Task: estimate the r²SCAN+rVV10 result for Br8 Ra1 Sn3 in R-3m.
Answer: conduction-band effective mass 0.83 mₑ

Task: estimate the r²SCAN+rVV10 result for Cl6 K1 Mg1 Sc1 in P-31c.
Answer: conduction-band effective mass 47.00 mₑ

Q: What does r²SCAN+rVV10 give for C24H19NO5S in P1?
A: The conduction-band effective mass is 5.20 mₑ.

Task: estimate the r²SCAN+rVV10 result for Cd1 Se1 Te4 Zn4 in Imm2.
Answer: conduction-band effective mass 0.12 mₑ

Task: estimate the DFT-r2SCAN result for Cd1 Cs4 F6 in R-3c.
Answer: conduction-band effective mass 0.48 mₑ

Task: estimate the r²SCAN+rVV10 result for C26H48Cl2P2Pd in P1.
Answer: conduction-band effective mass 4.70 mₑ

Task: estimate the DFT-r2SCAN result for Al1 As1 O6 Zn2 in C2/c.
Answer: conduction-band effective mass 0.32 mₑ

Q: What does r²SCAN+rVV10 give for As12 Sn3 Sr14 in R3?
A: The conduction-band effective mass is 2.10 mₑ.

Task: estimate the r²SCAN+U result for Ba4 Fe1 O8 Ta1 in Cmmm.
Answer: conduction-band effective mass 2.70 mₑ

Q: What does DFT-r2SCAN give for Cl2 O6 Pb3 Se2 in C2/c?
A: The conduction-band effective mass is 0.48 mₑ.

Q: What does DFT-r2SCAN give for Gd6 Mn1 S14 Si2 in P3?
A: The conduction-band effective mass is 1.80 mₑ.

Task: estimate the r²SCAN+rVV10 result for C5H7Br3N2 in P21/c.
Answer: conduction-band effective mass 5.80 mₑ

Task: estimate the r²SCAN+rVV10 result for Rb2Hg3Sn2S8 in P21/c.
Answer: conduction-band effective mass 0.43 mₑ

Task: estimate the DFT-r2SCAN result for NaScCr2O8·2H2O in C2/c.
Answer: conduction-band effective mass 4.60 mₑ

Task: estimate the r²SCAN+rVV10 result for sodium hexachlorozirconate in R-3.
Answer: conduction-band effective mass 6.70 mₑ

Task: estimate the r²SCAN+rVV10 result for C5H4BrNO in Pna21.
Answer: conduction-band effective mass 5.60 mₑ